DFT results

Compound; System; Method; Remark; Base-10 logarithm of the equilibrium fractional coverage of the intact adsorbate at 250 °C, without reactions
bare Ru(0001) slab; "tetrakis(dimethylamido)hafnium adsorbed on a full inhibitor layer of acetic acid (bound by AcOH → C2H3O2* + ½ H2; 7.6 per nm²), 10 Pa gas pressure, 1.57 nm² cell"; transition-state theory on optB88-vdW//r²SCAN+rVV10; "not checked against measurements; with estimated vibrations"; -8.6